Computed values

BeMg5NiS8 (Immm); r2SCAN+rVV10 (remark: doubtful); CBM effective mass: 0.50 m₀
GaIn3SSe3 (Cm), +2% biaxial strain parallel to (100); r2SCAN+D3(BJ); average volume per atom: 28.2 Å³/atom
AlGa2InMn2 (Amm2); PBEsol; average volume per atom: 16.6 Å³/atom
PtSe2Te2W (P-3m1); r2SCAN+rVV10 (remark: doubtful: differences from other cells or methods may come from unequal k-meshes, smearings or other settings); G_H: 24.30 GPa; modulus of elasticity (Hill average): 60.58 GPa; c11: 133.4 GPa; c12: 28.60 GPa; c13: 24.76 GPa; c33: 29.84 GPa
AlIrLu (P-62m), -3.6% biaxial strain parallel to (0001); HSE12s+SOC; average volume per atom: 17.9 Å³/atom
GaLaRu2 (Cmcm), with the lattice vectors of LaRu2Si; r2SCAN; density of states within about 0.2 eV of the Fermi energy: 0.699 states/eV per atom
Al3Mo2W3 (Cmm2); PBEsol; density of states within about 0.2 eV of the Fermi energy: 0.462 states/eV per atom
CaNbO6Sr2 (C2/m); MACE-MPA-0 (machine-learned potential) (remark: without LO-TO splitting); highest Γ-point phonon frequency: 684 cm-1
CoNb2Ru5Ta2 (P-1); r2SCAN; enthalpy of formation: -0.28 eV/atom
Al4CO4 (aluminum tetraoxycarbide) (Cmc21), +2% biaxial strain parallel to (001); PBEsol (remark: doubtful); harmonic average of the effective mass of holes over crystal directions: 1.986 m₀
C3H3BrN2O3 (P21/m), +1% biaxial strain in the (001) plane; HISS; CBM effective mass: 4.22 m₀
SnGe5Pb2 (Pmm2), -2.25% uniaxial strain along [001], other dimensions held; MS1; density of states within about 0.2 eV of the Fermi energy: 0.121 states/eV per atom